DFT results

crystal & symmetry & case & method & remark & highest optical phonon frequency at Γ [1/cm] \\
\hline
Sr4GeSeI2 & P2/m & at the lattice parameters of Sr4GeTeI2 & PBEsol & without LO-TO splitting & 161 \\
Li2AgBiBr6 & R3 & - & PET-MAD-S 1.6+D3(BJ) (machine-learned potential) & without LO-TO splitting & 240 \\
VMo & Cmmm & - & PBEsol & without LO-TO splitting & 287 \\
Pb2Ge2SeSTe2 & Pm & - & PET-MAD-S 1.6 (machine-learned potential) & doubtful: the cells may differ in a second way, such as a distortion that only some of them made, so their differences needn't come from the stated change; without LO-TO splitting & 241 \\